First-principles data

According to optB88-vdW//rev-vdW-DF2, the reaction cyclo[C(CHCH)CHCHCHCHCH]* → cyclo[C(CHC)CHCHCHCHCH]* + H* on Ru(10-11) (remark: not checked against measurements) has a reaction energy with each species adsorbed separately of -0.27 eV.